We ran DFT-r2SCAN on the indium aluminum oxide InAlO3 (space group R3c) ((10-10) in-plane biaxial strain of -3%, no out-of-plane cell relaxation) and found that its lowest zone-centre optic mode frequency (negative when imaginary) is 150.6 cm-1, its relative permittivity εr (electronic contribution, averaged over directions) is 3.818 and its mean long-wavelength refractive index is 1.954.